Crystal  Symmetry  Functional  Remark  net spin moment [μB/atom]  measured
rhombohedral Ni₅CuGa₂  R3̄m, no. 166  DFT-r2SCAN  -  0.0  -
triclinic WMo₃O₈  P1, no. 1  DFT-r2SCAN  -  0.0  -
rhombohedral Na₃Os₄O₁₂  R3̄m, no. 166  DFT-r2SCAN  -  0.0  -
rhombohedral CdPtF₆  R3̄, no. 148  DFT-PBE  -  0.0  -
monoclinic Cs₃Cu₈Se₆  C2/m, no. 12  DFT-PBE  -  0.0  -
CsAuO2  Cmcm  r2SCAN+rVV10  -  0.0  -
tetragonal Cu₂AsO₄  I4̄2m, no. 121  DFT-r2SCAN  -  0.1  -
orthorhombic CsAgHgSe₂  Cmme, no. 67  DFT-r2SCAN  -  0.0  -
CsNi3F12  P-1  r2SCAN+U  -  0.1  -
orthorhombic YWN₃  Ama2, no. 40  DFT-r2SCAN  -  0.0  -
orthorhombic LaNiMn₂O₆  Immm, no. 71  DFT-r2SCAN  -  0.0  -
hexagonal MnCoGe  -  DFT-r2SCAN  -  1.4  saturation moment per atom 0.92 μB (Ni2In type, approximate)
Ba3RhO5  Immm  DFT-r2SCAN  the magnetic order is undecided  0.1  -
CsTl2Br2Cl  I4/mmm  DFT-r2SCAN  -  0.0  -
orthorhombic RbSn₂Ta₃O₁₀  Amm2, no. 38  DFT-r2SCAN  -  0.0  -
orthorhombic RbTaS₃  Cmc2₁, no. 36  DFT-r2SCAN  -  0.0  -